Simulation summary

According to r2SCANh, Bi substituting for Cd in Mg2CdZnS4 [I-42m] (1 in 4) has a calculated E_LUMO − E_HOMO of 0.000 eV.

According to SCAN0, neutral Vac_N (site 3 of 6) in ordered Sc0.5In0.375Al0.125N [Pmm2] (periodic cell with 32 atoms) has a calculated E_LUMO − E_HOMO of 0.000 eV.

According to DFT (LDA), In_Ge (site 1 of 6) in ordered Sn0.2Ge0.6Si0.2 [Cm] (sublattice concentration 1/18) has a calculated E_LUMO − E_HOMO of 0.000 eV.

According to DFT-PBEsol, ordered Ge0.3125Si0.6875 [P3m1] has a calculated E_LUMO − E_HOMO of 0.178 eV.

According to revPBE0, Ag_Cu in Cu2CdSnTe4 [I-42m] (sublattice concentration 1/8) has a calculated E_LUMO − E_HOMO of 1.256 eV.

According to DFT (LDA), Cr9Li2Si16 [P1] (two dopants in close proximity) (remark: doubtful: the moment doesn't fit the electron count, so bands are partly filled on this k-mesh) has a calculated E_LUMO − E_HOMO of 0.000 eV.

According to DFT-HSE06, a neutral Pb-on-I antisite (site 1 of 3) in Pb4AsI5 [P-1] (30-atom cell) has a calculated E_LUMO − E_HOMO of 0.000 eV.

According to DFT-HSE06, neutral Vac_Ta (site 1 of 2) in ordered Ta0.375Nb0.625P [P1] (periodic cell with 32 atoms) has a calculated E_LUMO − E_HOMO of 0.000 eV.

At the DFT-PBEsol level, neutral Vac_O in RaFeTeO6 [P312] (periodic cell with 27 atoms) (remark: doubtful: the cell isn't fully relaxed) shows a calculated E_LUMO − E_HOMO of 0.000 eV.

At the DFT-HSE06 level, Sc_Ta in TaTe4 [C2/c] (sublattice concentration 1/6) shows a calculated E_LUMO − E_HOMO of 0.000 eV.

At the HISS level, Co_Te in paratellurite (TeO2) (sublattice concentration 1/8) shows a calculated E_LUMO − E_HOMO of 1.708 eV, a total spin magnetic moment of the cell of 3 Bohr magnetons and a highest spin magnetic moment among all atomic sites of 2.272 Bohr magnetons.

According to DFT (LDA), Cr_Mn in β-Mn3Al9Si (sublattice concentration 1/6) (remark: doubtful: the moment doesn't fit the electron count, so bands are partly filled on this k-mesh) has a calculated E_LUMO − E_HOMO of 0.000 eV.

According to r2SCAN+D4, neutral Cl_i in RbCdInCl6 [P312] (periodic cell with 27 atoms) has a calculated E_LUMO − E_HOMO of 1.418 eV.

At the optPBE-vdW level, Ag_Ga in zincblende GaSb (with 12.5% silver) shows a calculated E_LUMO − E_HOMO of 0.000 eV.

At the DD-r2SCANH level, neutral Vac_Lu in LuF3 [Pm-3m] (periodic cell with 32 atoms) shows a calculated E_LUMO − E_HOMO of 7.713 eV, a total spin magnetic moment of the cell of 3 Bohr magnetons and a highest spin magnetic moment among all atomic sites of 0.508 Bohr magnetons.

According to PBE0, CuSiO3 [Pmma] (remark: not the ground state) has a calculated E_LUMO − E_HOMO of 4.606 eV and a highest spin magnetic moment among all atomic sites of 0.778 Bohr magnetons.

At the GFN1-xTB (tight binding) level, In substituting for Pt (site 2 of 2) in TiPt2S5Se [P3m1] (12.5% In) shows a calculated E_LUMO − E_HOMO of 0.000 eV.

At the DFT-HSE06 level, Te_S (site 3 of 3) in Ba3Ti2S7 [I4/mmm] (sublattice concentration 1/14) (remark: doubtful: the run may have ended in a false, metastable or unconverged electronic or spin state) shows a calculated E_LUMO − E_HOMO of 0.132 eV.

According to DFT-HSE06, Al substituting for Ga (next to 1 As and 3 Sb) in In5Ga2AsSb6 [Cm] (1 in 6) has a calculated E_LUMO − E_HOMO of 0.015 eV.

According to DD-PBE0, a neutral Sn vacancy (site 2 of 2) in Au4Hf2ZrSn4 [I-42m] (33-atom cell) has a calculated E_LUMO − E_HOMO of 0.107 eV.

At the MS-B86bl level, InAl2BAs4 [R3m] shows a calculated E_LUMO − E_HOMO of 0.000 eV.

According to DFT-PBEsol, W_Sb (site 2 of 2) in hexagonal GeSb4Te7 [P-3m1] (sublattice concentration 1/16) has a calculated E_LUMO − E_HOMO of 0.112 eV.

According to PBE0-1/3, neutral Sr_i in Sr4RuGaO8 [Cmmm] (periodic cell with 28 atoms) (remark: not the ground state) has a calculated E_LUMO − E_HOMO of 3.548 eV, a total spin magnetic moment of the cell of 4 Bohr magnetons and a highest spin magnetic moment among all atomic sites of 1.300 Bohr magnetons.

At the HSE03 level, CuSO3 [C2/m] shows a calculated E_LUMO − E_HOMO of 2.320 eV and a highest spin magnetic moment among all atomic sites of 0.721 Bohr magnetons.